DFT results

DFT-LDA run on Hg₄Se₃Te (#38) finished: V/N = 29.5 A^3/atom